Simulation summary

Q: What does r2SCAN give for ScMg₂Sn intermetallic (No. 123)?
A: The elastic constant (C11) is 114 GPa, the elastic constant (C12) is 49.5 GPa, the elastic constant (C13) is 27.9 GPa, the elastic constant (C33) is 112 GPa, the elastic constant (C44) is 53.0 GPa and the elastic constant (C66) is 55.2 GPa.

Task: estimate the r2SCAN result for Ti₂Pd₆Pt intermetallic (No. 12).
Answer: reflectance (450 nm) 68 %, reflectance (550 nm) 66 %, reflectance (633 nm) 60 % and reflectance (650 nm) 60 %